DFT results

## tetragonal BaIrGe (barium iridium germanide) in P4/nmm, +3% biaxial strain in the (001) plane, other dimensions held
DFT (LDA) results
density of states within about 0.2 eV of the Fermi level: 0.771 states/eV per atom

## hexagonal intermetallic HfPd2Zn in P6_3/mmc
DFT-r2SCAN results
density of states within about 0.2 eV of the Fermi level: 0.483 states/eV per atom